DFT results

Task: estimate the DFT-HSE06 result for a Mo substitutional on Si (Mo_Si) in 3C-CSi.
Answer: highest stable charge 2 e and lowest stable charge 0.00 e

Q: What does DFT-r2SCAN give for an In atom (bonded to 6 O and 1 H; to 7 O without the defect; 2.02 Å from the defect) at an O vacancy holding one H (charge +1; as H on metal; the missing O was bonded to 3 In and 1 Zn; nearest metals In at 2.1 Å, In at 2.1 Å, In at 2.5 Å, Zn at 2.7 Å and Ga at 3.1 Å) in a-InGaZnO4 obtained at a quenching rate of 3 K ps⁻¹ (remark: such values missed their lab check, which had only other elements; a learned potential made the glass)?
A: The quadrupole coupling C_Q of ¹¹⁵In is -73 MHz and the field-gradient asymmetry η is 0.31.

Task: estimate the r2SCAN+rVV10//rev-vdW-DF2 result for cleavage of CCC* into C2* and adsorbed carbon on θ-CuAl2(001) terminated by Al (remark: not checked against measurements; the surface itself rearranges).
Answer: reaction energy (each species adsorbed separately) 0.17 eV

Q: What does DFT-r2SCAN give for an O atom (bonded to 1 In, 1 Ga and 1 Zn; 3.12 Å from the defect) at interstitial H (charge +1; as a hydroxyl; nearest metals Zn at 2.5 Å, In at 2.5 Å, Zn at 2.7 Å, In at 2.8 Å and Ga at 3.5 Å) in amorphous In-Ga-Zn oxide (In:Ga:Zn = 3:1:2) (remark: such values missed their lab check; a learned potential made the glass; includes a lasting rearrangement of the glass; the sign means little, as η is near 1)?
A: The quadrupole coupling C_Q of ¹⁷O is -4.19 MHz and the field-gradient asymmetry η is 0.99.

Task: estimate the r2SCAN on r2SCAN+rVV10 geometries result for an N atom (in C6H18HfN3; bonded to 2 C and Hf; one of 3 alike) of the adsorbed product of the step S-H* + Hf(NMe2)4 → S-Hf(NMe2)3* + HNMe2 on zinc-blende ZnS(110), with one H2S for each top Zn, a third of them split into SH and H (at a coverage of 0.82/nm²) (remark: the surface is metastable, as it has a lower form; the product may have lower forms).
Answer: Bader charge of N (ground state) -1.28 e, Bader charge of N (with the core hole, counting its charge) -1.20 e, adsorbate's gain of Bader electrons with the core hole (which overstates the charge transfer) 0.15 and range of the initial-state N 1s shifts over the like atoms (highest less lowest) 0.29 eV

Task: estimate the DFT (LDA) result for Sc-doped monoclinic HfO2 (P21/c) with Sc on 6.25% of cation sites and charge-compensating vacancies on 1.56% of O sites (on a (001) polar-phase template at -2% epitaxial strain, in its own energetically favored orientation, one Hf30Sc2O63 quasirandom configuration) (remark: not checked against measurements).
Answer: mean static permittivity (at fixed strain) 16.5, static permittivity normal to the film (at fixed strain, with its long axis along the film's normal and its twofold axis in the film's plane) 14.4, mean optical permittivity 4.99, lowest principal static permittivity (at fixed strain) 14.1, middle principal static permittivity (at fixed strain) 17.3 and highest principal static permittivity (at fixed strain) 18.2

Q: What does LAK on r2SCAN geometries give for an In atom (bonded to 6 O at 2.12 to 2.35 Å) in a-In–Ga–Zn–O with cation ratio In:Ga:Zn = 1:1:2 (undefected host, quenched structure no. 6) (remark: such values missed their lab check, which had only other elements; a learned potential made the glass)?
A: The quadrupole coupling C_Q of ¹¹⁵In is -219 MHz.

Q: What does DFT-r2SCAN give for Hf0.5Zr0.5O2 (polar orthorhombic Pca2₁) doped with Zn on 3.12% of the cation sublattice and charge-balanced by vacancies on 1.56% of O sites (unstressed, one Zr16Hf15ZnO63 special quasi-random structure, single-domain, long axis labelled 1, positive 3 along the polarization relative to the fluorite parent phase) (remark: not checked against measurements)?
A: The elastic constant C11 is 347 GPa, the elastic constant C22 is 384 GPa, the elastic constant C33 is 387 GPa, the elastic constant C23 is 127 GPa, the elastic constant C13 is 104 GPa and the elastic constant C12 is 132 GPa.